At the PBEsol level, LaTiPt2Zn (I-4m2) (+2.25% biaxial strain in the (100) plane) shows a calculated band gap of 0.00 eV.